Simulation summary

Interstitial Mo in monoclinic HfO2 [P21/c] (net spin 0 μB at charge 0 and 1 μB at charge -1, in a metastable form at charge 0) was studied in r²SCAN (remark: a lower electronic state was found; from an extrapolated curve; such values missed their lab check), where its relaxation energy (charge -1, from the geometry of charge 0) equals 1.27 eV and its Huang Rhys factor (charge -1, from the geometry of charge 0) equals 53.
Within HSE06, the vacancy–As complex (Vac_O–As_Si) in α-quartz SiO2 (spin magnetic moments of 1 and 0 μB in charge states +2 and +1, respectively, metastable in charge state +1) (remark: it has rearranged away from the named sites; an unsure charge correction; such values missed their lab check) is found to have a relaxation energy (charge +2, from the geometry of charge +1) of 1.17 eV, a Huang Rhys factor (charge +2, from the geometry of charge +1) of 29, an effective phonon energy (charge +2, along the +2/+1 configuration coordinate) of 32 meV, a relaxation energy (charge +1, from the geometry of charge +2) of 1.35 eV, a Huang Rhys factor (charge +1, from the geometry of charge +2) of 32 and an effective phonon energy (charge +1, along the +2/+1 configuration coordinate) of 35 meV.
A nitrogen–gallium divacancy (Vac_N–Vac_Ga) in GaN (net spin moment: 1 μB for charge +3, 2 μB for charge +2) was studied in HSE06 (remark: the spin is unsure; may be a broken-symmetry spin state; such values missed their lab check), where its relaxation energy (charge +3, from the geometry of charge +2) equals 0.60 eV, its Huang Rhys factor (charge +3, from the geometry of charge +2) equals 16, its effective phonon energy (charge +3, along the +3/+2 configuration coordinate) equals 32 meV, its relaxation energy (charge +2, from the geometry of charge +3) equals 0.46 eV, its Huang Rhys factor (charge +2, from the geometry of charge +3) equals 12 and its effective phonon energy (charge +2, along the +3/+2 configuration coordinate) equals 30 meV.
A Ga vacancy defect (Vac_Ga) in β-Ga2O3 (4-fold O-coordinated Ga site, mean distance 1.84 Å, total magnetic moment 2 μB for q = +1 and 1 μB for q = 0) was studied in HISS (remark: the same atoms are lower as another defect; one charge is never the lowest (negative U); such values missed their lab check), where its relaxation energy (charge +1, from the geometry of charge 0) equals 1.48 eV, its Huang Rhys factor (charge +1, from the geometry of charge 0) equals 42, its effective phonon energy (charge +1, along the +1/0 configuration coordinate) equals 31 meV, its relaxation energy (charge 0, from the geometry of charge +1) equals 1.51 eV, its Huang Rhys factor (charge 0, from the geometry of charge +1) equals 42 and its effective phonon energy (charge 0, along the +1/0 configuration coordinate) equals 32 meV.
Within r²SCAN, interstitial F in InGaZnO4 [P2/m] (with its cations ordered, net spin 1 μB at charge 0 and 0 μB at charge -1) (remark: from an extrapolated curve; such values missed their lab check) is found to have a relaxation energy (charge 0, from the geometry of charge -1) of 0.94 eV and a Huang Rhys factor (charge 0, from the geometry of charge -1) of 45.
Within HSE06, Co in an interstitial position (Co_i) in α-Al2O3 [R-3c] (net spin moment: 3 μB for charge +2, 2 μB for charge +1) (remark: such values missed their lab check) is found to have a relaxation energy (charge +2, from the geometry of charge +1) of 1.25 eV, a Huang Rhys factor (charge +2, from the geometry of charge +1) of 15, an effective phonon energy (charge +2, along the +2/+1 configuration coordinate) of 78 meV, a relaxation energy (charge +1, from the geometry of charge +2) of 1.24 eV, a Huang Rhys factor (charge +1, from the geometry of charge +2) of 15 and an effective phonon energy (charge +1, along the +2/+1 configuration coordinate) of 77 meV.
Cr on Si's site in 4H-SiC [P63mc] (on the quasi-cubic site of Si, net spin 2 μB at charge 0 and 3 μB at charge -1) was studied in r²SCAN (remark: such values missed their lab check), where its relaxation energy (charge 0, from the geometry of charge -1) equals 0.34 eV, its Huang Rhys factor (charge 0, from the geometry of charge -1) equals 4.4, its effective phonon energy (charge 0, along the 0/-1 configuration coordinate) equals 68 meV, its relaxation energy (charge -1, from the geometry of charge 0) equals 0.33 eV, its Huang Rhys factor (charge -1, from the geometry of charge 0) equals 4.3 and its effective phonon energy (charge -1, along the 0/-1 configuration coordinate) equals 67 meV.
Within HSE06, a Zr-for-Si substitution (Zr_Si) in β-Si3N4 (net spin moment: 0 μB for charge 0, 1 μB for charge -1) (remark: such values missed their lab check) is found to have a relaxation energy (charge 0, from the geometry of charge -1) of 0.89 eV, a Huang Rhys factor (charge 0, from the geometry of charge -1) of 18, an effective phonon energy (charge 0, along the 0/-1 configuration coordinate) of 42 meV, a relaxation energy (charge -1, from the geometry of charge 0) of 0.78 eV, a Huang Rhys factor (charge -1, from the geometry of charge 0) of 16 and an effective phonon energy (charge -1, along the 0/-1 configuration coordinate) of 40 meV.
A vacancy of Ge in zinc-blende SiGe [F-43m] (an ordered alloy, net spin 0 μB at charge 0 and 1 μB at charge -1) was studied in DD-r²SCAN (remark: the same atoms are lower as another defect; the spin is unsure; such values missed their lab check), where its relaxation energy (charge 0, from the geometry of charge -1) equals 0.13 eV, its Huang Rhys factor (charge 0, from the geometry of charge -1) equals 13, its effective phonon energy (charge 0, along the 0/-1 configuration coordinate) equals 10 meV, its relaxation energy (charge -1, from the geometry of charge 0) equals 0.17 eV, its Huang Rhys factor (charge -1, from the geometry of charge 0) equals 15 and its effective phonon energy (charge -1, along the 0/-1 configuration coordinate) equals 12 meV.
The H–Sn complex (H_i–Sn_Si) in Si (net spin moment: 1 μB for charge 0, 0 μB for charge -1) was studied in HSE06 (remark: one charge is never the lowest (negative U); such values missed their lab check), where its relaxation energy (charge 0, from the geometry of charge -1) equals 0.10 eV, its Huang Rhys factor (charge 0, from the geometry of charge -1) equals 5.7, its effective phonon energy (charge 0, along the 0/-1 configuration coordinate) equals 18 meV, its relaxation energy (charge -1, from the geometry of charge 0) equals 0.12 eV, its Huang Rhys factor (charge -1, from the geometry of charge 0) equals 6.0 and its effective phonon energy (charge -1, along the 0/-1 configuration coordinate) equals 19 meV.
The H–vacancy complex (H_i–Vac_Ge) in Ge (net spin moment: 1 μB for charge 0, 0 μB for charge -1) was studied in HSE06 (remark: the spin is unsure; such values missed their lab check), where its relaxation energy (charge 0, from the geometry of charge -1) equals 0.10 eV, its Huang Rhys factor (charge 0, from the geometry of charge -1) equals 8.7, its effective phonon energy (charge 0, along the 0/-1 configuration coordinate) equals 11 meV, its relaxation energy (charge -1, from the geometry of charge 0) equals 0.14 eV, its Huang Rhys factor (charge -1, from the geometry of charge 0) equals 11 and its effective phonon energy (charge -1, along the 0/-1 configuration coordinate) equals 13 meV.